## Ba3Pb3V4O16 in P1
r2SCAN results
calculated band gap: 3.4 eV

## Sc2S3 in Fddd
HSE06 results
calculated band gap: 2.0 eV
experimental value: band gap 2.8 eV

## Cs3Zn2F7 in I4/mmm, no. 139
HSE06 results
calculated band gap: 6.8 eV

## NaAuSb in P63/mmc, no. 194
r2SCAN results
calculated band gap: 0.0 eV